Calculated properties

Crystal & Space group & Method & Remark & Heat of formation [eV per atom] \\
\hline
Zr2PtAl3 & Cmmm & GGA-PBEsol & - & -0.7 \\
MgZnPb2As4 & I-4 & PET-OMat-S (machine-learned potential) & - & -0.1 \\
TiVN & #129 & r²SCAN & - & -1.4 \\
ordered Mg0.25Zn0.75Te0.25S0.5Se0.25 & #38 & r2SCAN+rVV10 & - & -0.9 \\
PtZn2Si & #194 & r2SCAN+SOC & - & -0.3 \\
ZnSc2SnN4 & I-4 & AM05 & doubtful: it includes the strain energy of another functional's geometry & -0.8 \\
ordered Ga0.6Al0.4P0.4Sb0.6 & #160 & GGA-PBEsol & - & -0.2 \\
CaHOF & #31 & DFT-LDA & - & -2.9 \\
ordered Al0.5Ga0.5Te & #8 & r2SCAN+D3(BJ) & - & -0.4 \\
HfZrCo2As2 & P-4m2 & r²SCAN & - & -0.9 \\
TaSi & #141 & RPA@r2SCAN & - & -0.1 \\
K2ThSnSe3S & #6 & GGA-PBEsol & - & -1.3 \\
LiBa2AgBr6 & #146 & mBEEF & doubtful: it includes the strain energy of another functional's geometry & -2.0 \\
ZrTi2N3 & R32 & r²SCAN & - & -1.8 \\
Cd4SnS5 & #139 & revTPSS & doubtful: it includes the strain energy of another functional's geometry & -0.5 \\
La4RuAu & Cmmm & PET-OMat-S (machine-learned potential) & - & -0.3 \\
Pb7S5SeTe & R3m & HSE & - & -0.5 \\
MAX-phase Ta2GaC & - & OFR2 & - & -0.6 \\
Ti3W3Si4 & #38 & AM05 & doubtful: it includes the strain energy of another functional's geometry & -0.6 \\
ordered BeCd0.5Zn1.5Te3 & #156 & GGA-PBEsol & - & -0.3 \\
MgHgF4 & P4/mmm & SevenNet-0 (machine-learned potential) & - & -2.3 \\
Y2CoAl3 & #8 & HSE & - & -0.4 \\
ScPtNiGa & P-6m2 & DFT-LDA & - & -0.8 \\
Y2BC3 & #44 & r2SCAN+SOC & doubtful: it includes the strain energy of another functional's geometry & 0.1 \\